We ran ωB97M-V/SMD//B3LYP-D4 on the aqueous cleavage of the Si-O bond of Si(OH)-O at a bridgehead of the cage Si(OSiH2O)3SiH (a cluster model of SiO2) by water (helped by H3PO4) (microsolvated by 3 extra waters, 1 mol/L etchant, associative route) (remark: this method missed its lab check) and found that its gas-phase electronic component of the free-energy barrier at 25 °C is -36.6 kJ/mol, its solvation contribution to the Gibbs free energy of activation (implicit solvent, 25 °C) is 52.3 kJ/mol, its zero-point correction to the Gibbs free energy barrier at 25 °C is 3.7 kJ/mol, its finite-temperature enthalpy correction to the Gibbs free energy barrier (without ZPVE) at 25 °C is -6.0 kJ/mol and its entropy term (-TΔS) of the free energy barrier at 25 °C is 74.7 kJ/mol.
We ran ωB97M-V/SMD//B3LYP-D4 on the aqueous cleavage of the Si-Ge bond of Si(OH)-Ge at a corner of a ten-atom cage cut from silicon and capped with H, as on a (111) face, with Si elsewhere (a cluster model of SiGe) by OH⁻ (3 additional explicit water molecules, 1 M etchant, direct pathway without adduct formation) (remark: this method missed its lab check; ωB97M-V's barriers for Ge and SiGe are far above those from measured etch rates) and found that its gas-phase electronic component of the free-energy barrier at 25 °C is 23.3 kJ/mol, its solvation contribution to the Gibbs free energy of activation (implicit solvent, 25 °C) is 28.6 kJ/mol, its zero-point correction to the Gibbs free energy barrier at 25 °C is -0.7 kJ/mol, its finite-temperature enthalpy correction to the Gibbs free energy barrier (without ZPVE) at 25 °C is -4.6 kJ/mol and its entropy term (-TΔS) of the free energy barrier at 25 °C is 12.9 kJ/mol.
When Mo-O bond breaking by OH⁻(aq) in MoO$_{3}$ modeled as a MoO$_{2}$(OH)-OMoO$_{2}$OH cluster (3 additional explicit water molecules, 1 M etchant, hydrolysis) is calculated with ωB97M-V/SMD//B3LYP-D4 (remark: this method missed its lab check; the metal has fewer neighbors than in many solids, so may react far more easily than its film; the metal may hold too few waters; ωB97M-V's barriers on metals are below measured ones; forms with a further bridge, which can be much lower, were left out), the gas-phase electronic component of the free-energy barrier at 25 °C is 2.2 kJ/mol, the solvation contribution to the Gibbs free energy of activation (implicit solvent, 25 °C) is 37.8 kJ/mol, the zero-point correction to the Gibbs free energy barrier at 25 °C is -9.8 kJ/mol, the finite-temperature enthalpy correction to the Gibbs free energy barrier (without ZPVE) at 25 °C is -1.5 kJ/mol and the entropy term (-TΔS) of the free energy barrier at 25 °C is 1.2 kJ/mol.
We ran ωB97M-V/SMD//B3LYP-D4 on Si–H bond cleavage in SiH(OH)$_{2}$-H by HF$_{2}$⁻ in aqueous solution (microsolvated by 3 extra waters, 1 mol/L etchant, associative route) (remark: this method missed its lab check) and found that its gas-phase electronic component of the free-energy barrier at 25 °C is -63.1 kJ/mol, its solvation contribution to the Gibbs free energy of activation (implicit solvent, 25 °C) is 62.1 kJ/mol, its zero-point correction to the Gibbs free energy barrier at 25 °C is 5.0 kJ/mol, its finite-temperature enthalpy correction to the Gibbs free energy barrier (without ZPVE) at 25 °C is -1.2 kJ/mol and its entropy term (-TΔS) of the free energy barrier at 25 °C is 50.6 kJ/mol.
We ran ωB97M-V/SMD//B3LYP-D4 on the aqueous cleavage of the Si-C bond of Si(OH)3-C6H5 (a cluster model of a low-k film, as made or after a plasma) by water (3 further explicit waters, in pure water, direct path with no adduct) (remark: this method missed its lab check) and found that its gas-phase electronic component of the free-energy barrier at 25 °C is 114.9 kJ/mol, its solvation contribution to the Gibbs free energy of activation (implicit solvent, 25 °C) is 0.9 kJ/mol, its zero-point correction to the Gibbs free energy barrier at 25 °C is -0.9 kJ/mol, its finite-temperature enthalpy correction to the Gibbs free energy barrier (without ZPVE) at 25 °C is -3.9 kJ/mol and its entropy term (-TΔS) of the free energy barrier at 25 °C is 54.6 kJ/mol.
We ran ωB97M-V/SMD//B3LYP-D4 on H$_{2}$F$_{3}$⁻-induced splitting of the B–O bond in the borosilicate glass model BF$_{2}$-OSi(OH)$_{3}$ under aqueous conditions (microsolvated by 3 extra waters, 1 mol/L etchant, associative route) (remark: this method missed its lab check) and found that its gas-phase electronic component of the free-energy barrier at 25 °C is 89.2 kJ/mol, its solvation contribution to the Gibbs free energy of activation (implicit solvent, 25 °C) is 11.7 kJ/mol, its zero-point correction to the Gibbs free energy barrier at 25 °C is -5.1 kJ/mol, its finite-temperature enthalpy correction to the Gibbs free energy barrier (without ZPVE) at 25 °C is 0.5 kJ/mol and its entropy term (-TΔS) of the free energy barrier at 25 °C is -5.1 kJ/mol.
We ran ωB97M-V/SMD//B3LYP-D4 on Si-Ge bond breaking by OH⁻(aq) in SiGe modeled as a Si(OH)$_{3}$-Ge(SiH$_{3}$)$_{3}$ cluster (microsolvated by 3 extra waters, 1 mol/L etchant, associative route) (remark: this method missed its lab check; ωB97M-V's barriers for Ge and SiGe are far above those from measured etch rates) and found that its gas-phase electronic component of the free-energy barrier at 25 °C is 50.5 kJ/mol, its solvation contribution to the Gibbs free energy of activation (implicit solvent, 25 °C) is 7.5 kJ/mol, its zero-point correction to the Gibbs free energy barrier at 25 °C is -3.6 kJ/mol, its finite-temperature enthalpy correction to the Gibbs free energy barrier (without ZPVE) at 25 °C is -1.4 kJ/mol and its entropy term (-TΔS) of the free energy barrier at 25 °C is 3.5 kJ/mol.
When the aqueous cleavage of the Si-N bond of Si(NHSiH3)(NH2)2-NH2 (a cluster model of silicon nitride) by HF with H3PO4 (3 further explicit waters, etchant at 1 mol/L, its parts already together, associative path) is calculated with ωB97M-V/SMD//B3LYP-D4 (remark: this method missed its lab check; ωB97M-V's Si-N barriers are far below those from measured etch rates), the gas-phase electronic component of the free-energy barrier at 25 °C is 74.6 kJ/mol, the solvation contribution to the Gibbs free energy of activation (implicit solvent, 25 °C) is 11.5 kJ/mol, the zero-point correction to the Gibbs free energy barrier at 25 °C is -6.3 kJ/mol, the finite-temperature enthalpy correction to the Gibbs free energy barrier (without ZPVE) at 25 °C is 1.4 kJ/mol and the entropy term (-TΔS) of the free energy barrier at 25 °C is -3.7 kJ/mol.
We ran ωB97M-V/SMD//B3LYP-D4 on the aqueous cleavage of the Si-Si bond of SiF3-SiH3 (a cluster model of silicon) by water (helped by H3PO4) (3 further explicit waters, etchant at 1 mol/L, associative path) (remark: this method missed its lab check) and found that its gas-phase electronic component of the free-energy barrier at 25 °C is 121.5 kJ/mol, its solvation contribution to the Gibbs free energy of activation (implicit solvent, 25 °C) is -61.6 kJ/mol, its zero-point correction to the Gibbs free energy barrier at 25 °C is 1.2 kJ/mol, its finite-temperature enthalpy correction to the Gibbs free energy barrier (without ZPVE) at 25 °C is -2.6 kJ/mol and its entropy term (-TΔS) of the free energy barrier at 25 °C is 60.0 kJ/mol.
We ran ωB97M-V/SMD//B3LYP-D4 on the aqueous cleavage of the Si-O bond of SiH(OSiH3)2-OSiH3 (a cluster model of hydrogen silsesquioxane) by HF2⁻ (3 further explicit waters, etchant at 1 mol/L, associative path) (remark: this method missed its lab check) and found that its gas-phase electronic component of the free-energy barrier at 25 °C is -49.5 kJ/mol, its solvation contribution to the Gibbs free energy of activation (implicit solvent, 25 °C) is 33.4 kJ/mol, its zero-point correction to the Gibbs free energy barrier at 25 °C is 6.3 kJ/mol, its finite-temperature enthalpy correction to the Gibbs free energy barrier (without ZPVE) at 25 °C is -3.2 kJ/mol and its entropy term (-TΔS) of the free energy barrier at 25 °C is 64.5 kJ/mol.
We ran ωB97M-V/SMD//B3LYP-D4 on the aqueous Si(OSiH$_{3}$)$_{3}$-OH + NH$_{3}$ reaction (Si–O cleavage, SiO$_{2}$ cluster model) (microsolvated by 3 extra waters, 1 mol/L etchant, associative route) (remark: this method missed its lab check) and found that its gas-phase electronic component of the free-energy barrier at 25 °C is 33.5 kJ/mol, its solvation contribution to the Gibbs free energy of activation (implicit solvent, 25 °C) is 19.6 kJ/mol, its zero-point correction to the Gibbs free energy barrier at 25 °C is 9.9 kJ/mol, its finite-temperature enthalpy correction to the Gibbs free energy barrier (without ZPVE) at 25 °C is -12.5 kJ/mol and its entropy term (-TΔS) of the free energy barrier at 25 °C is 84.1 kJ/mol.
When the aqueous cleavage of the Si-C bond of SiH-CH2 at a corner of the cage Si4(CH2)6, whose other corners bear H (a cluster model of SiC) by water (associative route in pure H₂O, 3 explicit waters in addition to the reactants) is calculated with ωB97M-V/SMD//B3LYP-D4 (remark: this method missed its lab check), the gas-phase electronic component of the free-energy barrier at 25 °C is 252.9 kJ/mol, the solvation contribution to the Gibbs free energy of activation (implicit solvent, 25 °C) is -72.4 kJ/mol, the zero-point correction to the Gibbs free energy barrier at 25 °C is -3.8 kJ/mol, the finite-temperature enthalpy correction to the Gibbs free energy barrier (without ZPVE) at 25 °C is 2.2 kJ/mol and the entropy term (-TΔS) of the free energy barrier at 25 °C is 39.4 kJ/mol.